DFT results

crystal, symmetry, method, E_form [eV per atom], expt.
monoclinic I4 In1 Li1, P2_1/c, r2SCAN+rVV10, -0.86, -
monoclinic Se3 Tl3 U1, P2_1/m, r2SCAN+rVV10, -0.85, -
rhombohedral Al2 O3, R3m, r2SCAN, -3.20, "Al2 O3 (α, R-3c): formation enthalpy -1675.7 kJ/mol"
HgTiI3, P-6c2, r2SCAN+U+rVV10, -0.63, -
Ba2CuMoO6, I4/mmm, r2SCAN, -2.38, -
orthorhombic Ni5 Zn1, Cmmm, r2SCAN, -0.07, -
triclinic Ag1 F8 Na2 Sr1, P-1, r2SCAN, -2.45, -
orthorhombic Ag1 Se3 Te2, Immm, r2SCAN+rVV10, 0.02, -
orthorhombic Ag1 Hf1 In1 S3, Cmcm, r2SCAN, -1.07, -
trigonal Au1 La2 Pd3 Sn2, P3m1, r2SCAN, -0.84, -
monoclinic Ag5 In3 Mg2, C2/m, r2SCAN, -0.07, -
tetragonal Cd1 Li4 Pt2 Zn1, P-4m2, r2SCAN, -0.53, -